Simulation summary

At the r2SCAN+U+rVV10 shifted to the HSE06 gap level, Br$_{6}$RbSnV (P312) shows an ordinary index n$_{o}$ at 589 nm (E ⊥ c) of 1.77 and a refractive index along the c axis at 589 nm of 1.98.

At the r2SCAN+rVV10 shifted to the HSE06 gap level, Cl$_{5}$Fr$_{2}$NbO (I4mm) shows an ordinary index n$_{o}$ at 589 nm (E ⊥ c) of 1.88 and a refractive index along the c axis at 589 nm of 1.83.

At the r2SCAN shifted to the HSE06 gap level, orthorhombic O$_{3}$SrTc shows a real part of the refractive index for E ∥ a at 589 nm of 2.72, a refractive index n$_{b}$ at 589 nm of 2.73 and a refractive index along the c axis at 589 nm of 2.73.

At the r2SCAN+rVV10 shifted to the HSE06 gap level, Br$_{6}$CaPu (R-3) shows an ordinary index n$_{o}$ at 589 nm (E ⊥ c) of 2.19 and a refractive index along the c axis at 589 nm of 2.42.